With rev-vdW-DF2, we obtain for the reaction HI* → H* + I* on Ir(111) precovered with 2.5 Me-amd per nm² (1.61 nm² cell, Me-amd: N,N'-dimethylacetamidinate) (remark: the saddle is mainly another motion than the bond's breaking) a transition-state I–H bond length for the bond being broken of 1.63 angstrom, a magnitude of the imaginary vibrational wavenumber at the saddle point, slab kept rigid of 209 cm^-1, a q_Bader(ads) at the TS of 0.03 e and a ZPE correction to the forward barrier of 0.00 eV.